Co4Rh2Ni5 (P1); DFT-r2SCAN; formation energy per atom: 0.0 eV atom⁻¹
Br2 S2 Zr1 (P-1, #2), two-dimensional (2D) nanosheet, 1L; r²SCAN+D3(BJ); formation energy per atom: -1.5 eV atom⁻¹
potassium hexafluoroarsenate (C2/m, #12); DFT-r2SCAN; formation energy per atom: -2.6 eV atom⁻¹
ScPt4Au (F-43m); DFT-PBEsol; formation energy per atom: -0.6 eV atom⁻¹
Ba1 Pd1 Sb2 Zn1 (P4/nmm, #129); vdW-DF2 (remark: doubtful: it includes the strain energy of another functional's geometry); formation energy per atom: -0.5 eV atom⁻¹
TaRh2Al (P4/mmm); DFT-r2SCAN; formation energy per atom: -0.9 eV atom⁻¹
Ba3 Ca1 O6 Pd2 (C2, #5); vdW-DF-cx; formation energy per atom: -2.3 eV atom⁻¹
Cd1 Hg3 Se2 Te2 (R3m, #160); DFT-r2SCAN; formation energy per atom: -0.3 eV atom⁻¹
delafossite ScAgO2 (R-3m, #166); optB88-vdW; formation energy per atom: -2.6 eV atom⁻¹
Ni1 Sc1 Sn1 (Pnma, #62); DFT-PBEsol; formation energy per atom: -0.7 eV atom⁻¹
W4Ir3RhNi16 (P-43m); MACE-MPA-0 (machine-learned potential); formation energy per atom: -0.1 eV atom⁻¹
Mo5 Ta1 Ti1 W1 (P4_2/mmc, #131); DFT-r2SCAN; formation energy per atom: -0.1 eV atom⁻¹